First-principles data

Zn2Al5 (C2/c) by DFT (r2SCAN) -> ε2^inter(3 eV) 7.1, ε2^inter(5 eV) 1.3
NbNi6Ga (P-6m2) by DFT (r2SCAN) -> ε2^inter(0.5 eV) 58, ε2^inter(0.75 eV) 67, ε2^inter(1 eV) 65, ε2^inter(1.25 eV) 42, ε2^inter(1.5 eV) 39, ε2^inter(2 eV) 34
Sr2IrPtSn4 (Amm2) by DFT (r2SCAN) -> ε2^inter(0.5 eV) 35, ε2^inter(0.75 eV) 27, ε2^inter(1 eV) 25, ε2^inter(1.25 eV) 16, ε2^inter(1.5 eV) 13, ε2^inter(2 eV) 13
NbMnB4 (P6/mmm) by DFT (r2SCAN) -> ε2^inter(3 eV) 13, ε2^inter(5 eV) 9.2
Pd3Pt4Zn (C2/m) by DFT (r2SCAN) -> ε2^inter(3 eV) 11, ε2^inter(5 eV) 5.1
La3Pd8Zn (R3m) by DFT (r2SCAN) -> ε2^inter(3 eV) 15, ε2^inter(5 eV) 8.9
HfPd2Zn (Pmmn) by DFT (r2SCAN) -> ε2^inter(0.5 eV) 38, ε2^inter(0.75 eV) 29, ε2^inter(1 eV) 28, ε2^inter(1.25 eV) 20, ε2^inter(1.5 eV) 17, ε2^inter(2 eV) 18
LaMnNiGe2 (I-4m2) by DFT (r2SCAN) -> ε2^inter(3 eV) 11, ε2^inter(5 eV) 9.9
LaYB12 (P4/mmm) by DFT (r2SCAN) -> ε2^inter(0.5 eV) 4.1, ε2^inter(0.75 eV) 1.3, ε2^inter(1 eV) 0.68, ε2^inter(1.25 eV) 0.47, ε2^inter(1.5 eV) 0.37, ε2^inter(2 eV) 0.92
Y3Ni4Ga4 (Immm) by DFT (r2SCAN) -> ε2^inter(3 eV) 9.3, ε2^inter(5 eV) 5.9
Zr2Ta3Rh (P63/mmc) by DFT (r2SCAN) -> ε2^inter(3 eV) 15, ε2^inter(5 eV) 10
HfRuAl5 (P4/mmm) by DFT (r2SCAN) -> ε2^inter(0.5 eV) 43, ε2^inter(0.75 eV) 18, ε2^inter(1 eV) 16, ε2^inter(1.25 eV) 15, ε2^inter(1.5 eV) 14, ε2^inter(2 eV) 22